Relaxed structures from a DFT study of the gas-phase ligand exchange TaH3(CH3O)2 + SiH4 → TaH4(CH3O) + SiH3OCH3

They can include metastable forms and fragments. Learned potentials proposed many of the starting structures.

The products' complex (2 C, 13 H, 2 O, 1 Si and 1 Ta atoms, singlet), relaxed in ωB97X-D3(BJ):
19
pbc="F F F"
Ta 0.755 0.938 -0.397
C 0.66 -1.679 1.539
H 1.723 -1.66 1.814
H 0.092 -1.053 2.24
H 0.276 -2.708 1.557
O 0.512 -1.138 0.219
C -1.995 2.481 0.348
H -2.721 1.833 0.863
H -1.746 3.335 0.996
H -2.441 2.853 -0.587
O -0.83 1.75 0.059
H 1.815 0.753 1.026
H 1.256 1.654 -1.924
H 1.925 2.24 -0.275
Si 0.142 -2.035 -1.195
H -1.143 -1.702 -1.849
H 1.275 -2.297 -2.11
H -0.114 -3.356 -0.522
H 0.56 -0.208 -1.804
